Relaxed structures from a DFT study of the gas-phase ligand exchange Ni(tmeda)Cl2 + SiH2I2 → Ni(tmeda)ClI + SiH2ClI; tmeda: tetramethylethylenediamine

They can include metastable forms and fragments. Learned potentials proposed many of the starting structures.

The products' complex (6 C, 2 Cl, 18 H, 2 I, 2 N, 1 Ni and 1 Si atoms, triplet), relaxed in ωB97X-D3(BJ):
32
pbc="F F F"
Ni -0.236 0.703 0.251
C 2.468 -0.512 -0.045
H 3.122 -1.399 -0.121
H 2.516 0.073 -0.972
H 2.814 0.128 0.776
N 1.074 -0.92 0.213
C 1.012 -1.658 1.491
H -0.009 -2.01 1.676
H 1.71 -2.515 1.466
H 1.279 -0.984 2.314
C 0.571 -1.764 -0.895
H 1.037 -1.416 -1.825
H 0.88 -2.814 -0.75
C -0.942 -1.667 -1.002
H -1.312 -2.316 -1.817
H -1.41 -1.999 -0.064
N -1.351 -0.265 -1.223
C -2.8 -0.108 -0.999
H -3.053 -0.438 0.015
H -3.37 -0.689 -1.747
H -3.063 0.954 -1.093
C -1.03 0.183 -2.59
H 0.05 0.155 -2.769
H -1.347 1.226 -2.707
H -1.549 -0.451 -3.332
Cl 1.799 1.816 2.802
Cl -1.518 0.326 2.024
I 0.822 2.712 -0.869
Si 0.674 3.535 2.7
H -0.65 3.237 2.145
H 1.442 4.557 1.974
I 0.371 4.321 4.971

The reactants' complex (6 C, 2 Cl, 18 H, 2 I, 2 N, 1 Ni and 1 Si atoms, triplet), relaxed in ωB97X-D3(BJ):
32
pbc="F F F"
Ni -0.239 0.796 0.729
C 2.493 -0.047 -0.145
H 2.608 -0.432 0.874
H 3.177 -0.576 -0.833
H 2.746 1.02 -0.123
N 1.097 -0.205 -0.596
C 0.976 0.284 -1.981
H -0.075 0.248 -2.293
H 1.598 -0.323 -2.664
H 1.315 1.327 -2.023
C 0.683 -1.624 -0.521
H 1.512 -2.282 -0.838
H -0.138 -1.772 -1.234
C 0.226 -1.993 0.882
H 1.03 -1.797 1.605
H -0.018 -3.071 0.929
N -0.936 -1.178 1.286
C -1.17 -1.306 2.735
H -1.995 -0.641 3.025
H -0.272 -0.998 3.282
H -1.439 -2.347 2.992
C -2.157 -1.59 0.573
H -2.989 -0.948 0.887
H -2.046 -1.459 -0.508
H -2.395 -2.645 0.802
Cl -1.972 1.399 -0.586
Cl 1.019 1.142 2.554
I 0.811 3.638 0.015
Si -0.74 4.04 -1.807
H -2.083 4.326 -1.287
H -0.65 2.957 -2.797
I 0.024 6.055 -2.936

The reactants' complex (6 C, 2 Cl, 18 H, 2 I, 2 N, 1 Ni and 1 Si atoms, triplet), relaxed in ωB97X-V:
32
pbc="F F F"
Ni -0.271 0.698 0.753
C 2.474 -0.082 -0.096
H 2.584 -0.483 0.92
H 3.165 -0.601 -0.787
H 2.727 0.987 -0.055
N 1.081 -0.234 -0.564
C 0.982 0.283 -1.944
H -0.063 0.241 -2.281
H 1.627 -0.304 -2.624
H 1.309 1.333 -1.958
C 0.672 -1.658 -0.528
H 1.505 -2.306 -0.861
H -0.15 -1.79 -1.247
C 0.215 -2.059 0.867
H 1.027 -1.899 1.593
H -0.05 -3.134 0.888
N -0.932 -1.23 1.296
C -1.141 -1.368 2.752
H -1.964 -0.708 3.061
H -0.233 -1.06 3.287
H -1.402 -2.413 3.006
C -2.172 -1.633 0.604
H -2.993 -0.978 0.928
H -2.075 -1.511 -0.482
H -2.419 -2.685 0.844
Cl -1.938 1.405 -0.56
Cl 0.959 1.201 2.537
I 0.95 3.95 -0.126
Si -0.694 4.24 -1.898
H -2.028 4.446 -1.311
H -0.605 3.104 -2.833
I -0.144 6.246 -3.181
